Calculations on monoclinic Cu4STe5Zr2 in Cm, monoclinic (+4.5% biaxial strain in the (001) plane, other dimensions held) with GW (G0W0@r2SCAN) yield a theoretical band gap of 0.81 eV.
With LDA (VWN), we obtain for tetragonal CdPb2S3 in I4/mmm, tetragonal (remark: doubtful: the gap is so narrow that the bands may be crossed or inverted) a theoretical band gap of 0.07 eV.
Calculations on Au2WSe in R-3m with GGA-PBEsol yield a volume of 19.5 Å³ per atom.
With PBEsol+SOC, we obtain for L12 Al3U (+2.25% uniaxial strain along [001], other dimensions held) (remark: not the ground state) a density of states within about 0.2 eV of the Fermi level of 1.619 states/eV per atom, a largest spin moment on one atom of 1.523 μB and a largest orbital moment on one atom, in size of 1.657 μB.
Calculations on Sr2SnGeO6 in C2/m with MACE-MPA-0 (machine-learned potential) yield a bulk modulus of 156 GPa.
With r2SCANh, we obtain for RbKCdO2 in I4mm a theoretical band gap of 2.77 eV.
With SCAN+rVV10, we obtain for orthorhombic AuIn3Sr4 in Pmm2, orthorhombic (remark: doubtful: it includes the strain energy of another functional's geometry) a formation energy of -0.65 eV per atom.
With r²SCAN, we obtain for akimotoite (MgO3Si) in R-3, rhombohedral (-1.5% uniaxial strain along [1-100]) an energy relative to the unstrained cell of 2.623 meV/atom and a uniaxial stress, positive in tension of -6.090 GPa.
With r²SCAN, we obtain for MgCr3VTe8 in R3m a magnetic moment of 0.72 μB per atom.
With r²SCAN, we obtain for monoclinic NiScSi2Ti in C2/m, monoclinic a volume of 14.9 Å³ per atom.
Calculations on orthorhombic FeSi2Ti2 in Immm, orthorhombic (+3% shear strain between [001] and [010]) with PBEsol+DMFT yield a theoretical band gap of 0.00 eV.
With optB88-vdW, we obtain for NbSe2 in P63/mmc (-3% biaxial strain in the (0001) plane) a density of states within about 0.4 eV of the Fermi level of 0.596 states/eV per atom.